NpNa5O6 in No. 12 was studied in PBE0-1/3, where its computed widest gap near the Fermi level equals 4.983 eV and its computed gap between filled and empty levels equals 4.983 eV. Within sX-LDA, a substitutional Hg impurity at the Cu site in MnCu2GeS4 in No. 121 (1 out of 8) (remark: doubtful: the moment doesn't fit the electron count, so bands are partly filled on this k-mesh) is found to have a computed widest gap near the Fermi level of 1.486 eV, a computed gap between filled and empty levels of 0.000 eV, a net spin moment of the cell of 19.5 μB and a largest spin moment on one atom of 4.638 μB. Experiment gives undoped MnCu2GeS4 (Pmn21) a band gap of 1.9 eV.